SrCaGe$_{3}$ [Cmcm] | hybrid DFT (HSE06) | calculated bandgap energy: 0.00 eV
Dy9Sb5O5 [P4/n] | DFT (r2SCAN) (remark: 4f levels left out) | calculated bandgap energy: 0.00 eV